formula, space group, case, theory, remark, result
YB6, Pm-3m, dilute O-on-B substitution, r2SCAN, -, ΔH_sol at saturation 4.27 eV; relaxation volume ΔV_rel 3.0 Å³ per solute atom; strongest impurity–vacancy binding energy (vacancy on a neighbouring site) 2.12 eV
ZrSiSe, P4/nmm, dilute N solute on Se's site, r2SCAN, -, ΔH_sol at saturation 2.33 eV; relaxation volume ΔV_rel -11.9 Å³ per solute atom
CaPt2, P63/mmc, dilute Sn solute, r2SCAN, it replaces Pt, ΔH_sol at saturation 0.36 eV; relaxation volume ΔV_rel 7.2 Å³ per solute atom
HfNi4P2, P42/mnm, dilute Si solute, r2SCAN, it replaces P, ΔH_sol at saturation 0.31 eV; relaxation volume ΔV_rel 1.4 Å³ per solute atom
Ba2IrO4, I4/mmm, dilute Sc solute, r2SCAN, it replaces Ir, ΔH_sol at saturation -0.53 eV; relaxation volume ΔV_rel 5.7 Å³ per solute atom
B20 FeGe, P213, dilute Bi solute, r2SCAN, it replaces Ge, ΔH_sol at saturation 2.23 eV; relaxation volume ΔV_rel 16.2 Å³ per solute atom
Heusler Co2MnGa, Fm-3m, dilute Si dopant, r2SCAN, it replaces Ga, ΔH_sol at saturation -0.06 eV; relaxation volume ΔV_rel -3.0 Å³ per solute atom
IrO2, P42/mnm, dilute P solute, r2SCAN, it replaces Ir, ΔH_sol at saturation 2.40 eV; relaxation volume ΔV_rel -9.3 Å³ per solute atom
HfMn6Sn6, P6/mmm, dilute In dopant, r2SCAN, it replaces Sn, ΔH_sol at saturation -0.06 eV; relaxation volume ΔV_rel 2.8 Å³ per solute atom
m-Ni4B3, -, dilute Cu dopant, r2SCAN, it replaces Ni, ΔH_sol at saturation 0.35 eV; relaxation volume ΔV_rel 1.1 Å³ per solute atom
rock-salt NbC, Fm-3m, dilute Cu dopant, r2SCAN, it replaces C, ΔH_sol at saturation 2.64 eV; relaxation volume ΔV_rel 8.4 Å³ per solute atom; strongest impurity–vacancy binding energy (vacancy on a neighbouring site) -0.25 eV
PrPdZn, P-62m, dilute Si dopant, r2SCAN, it replaces Zn, ΔH_sol at saturation 0.47 eV; relaxation volume ΔV_rel -1.8 Å³ per solute atom
D022 TiAl3, -, dilute Zr dopant, r2SCAN, it replaces Ti, ΔH_sol at saturation 0.30 eV; relaxation volume ΔV_rel 7.5 Å³ per solute atom
FeB-type TiSi, -, dilute Ag dopant, r2SCAN, it replaces Si, ΔH_sol at saturation 2.00 eV; relaxation volume ΔV_rel 8.2 Å³ per solute atom
ErCd3, Cmcm, dilute Si dopant, r2SCAN, it replaces Cd, ΔH_sol at saturation 0.85 eV; relaxation volume ΔV_rel -7.5 Å³ per solute atom
ThAuSi, P-6m2, dilute P dopant, r2SCAN, it replaces Si, ΔH_sol at saturation 0.73 eV; relaxation volume ΔV_rel -2.6 Å³ per solute atom
WRu7, P-6m2, dilute Cu solute, r2SCAN, it replaces Ru, ΔH_sol at saturation 0.69 eV; relaxation volume ΔV_rel -1.4 Å³ per solute atom
HfTi3N4, Pm-3m, dilute Nb dopant, r2SCAN, it replaces Hf, ΔH_sol at saturation 0.05 eV; relaxation volume ΔV_rel -2.1 Å³ per solute atom
Cr2B, I4/mcm, dilute O-on-B substitution, r2SCAN, -, ΔH_sol at saturation 4.36 eV; relaxation volume ΔV_rel 0.1 Å³ per solute atom
Ga2Ti7O6, C2/m, dilute Si dopant, r2SCAN, it replaces Ga, ΔH_sol at saturation 0.01 eV; relaxation volume ΔV_rel -2.2 Å³ per solute atom
Hf3Cu4Si2, P-62m, dilute In solute, r2SCAN, it replaces Cu, ΔH_sol at saturation 0.61 eV; relaxation volume ΔV_rel 10.9 Å³ per solute atom
Nb4N5, I4/m, dilute O-on-N substitution, r2SCAN, -, ΔH_sol at saturation 1.05 eV; relaxation volume ΔV_rel 1.1 Å³ per solute atom
Pu2C3-type Y2C3, -, dilute Zn dopant, r2SCAN, it replaces C, ΔH_sol at saturation 2.24 eV; relaxation volume ΔV_rel 12.8 Å³ per solute atom; strongest impurity–vacancy binding energy (vacancy on a neighbouring site) 2.63 eV
pyrite-type PtBi2, -, dilute Al dopant, r2SCAN+rVV10, it replaces Bi, ΔH_sol at saturation 1.54 eV; relaxation volume ΔV_rel -9.8 Å³ per solute atom
YB4, P4/mbm, dilute Si dopant, r2SCAN, it replaces B, ΔH_sol at saturation 0.86 eV; relaxation volume ΔV_rel 10.8 Å³ per solute atom
cubic perovskite SrNbO3, Pm-3m, dilute Cu solute, r2SCAN, it replaces Nb, ΔH_sol at saturation 2.53 eV; relaxation volume ΔV_rel -0.9 Å³ per solute atom
TaMoN, P4/nmm, dilute Ba dopant, r2SCAN, it replaces Ta, ΔH_sol at saturation 5.44 eV; relaxation volume ΔV_rel 15.0 Å³ per solute atom
La9Ru4In5, I4/mmm, dilute Sc dopant, r2SCAN, it replaces La, ΔH_sol at saturation 0.82 eV; relaxation volume ΔV_rel -9.4 Å³ per solute atom
AlB2-type MgB2, P6/mmm, dilute Fe solute, r2SCAN, it replaces Mg, ΔH_sol at saturation 0.85 eV; relaxation volume ΔV_rel -4.9 Å³ per solute atom; impurity moment μ_imp 3.0 Bohr magnetons
tetragonal Fe2B, I4/mcm, dilute F-on-B substitution, r2SCAN, -, ΔH_sol at saturation 4.53 eV; relaxation volume ΔV_rel 7.8 Å³ per solute atom; impurity moment μ_imp 0.2 Bohr magnetons
Ti4GeSi7, I212121, dilute As dopant, r2SCAN, it replaces Ge, ΔH_sol at saturation 0.19 eV; relaxation volume ΔV_rel -0.5 Å³ per solute atom
hexagonal Fe3Sn, -, dilute Ni dopant, r2SCAN, it replaces Fe, ΔH_sol at saturation 0.30 eV; relaxation volume ΔV_rel -1.7 Å³ per solute atom; impurity moment μ_imp 0.4 Bohr magnetons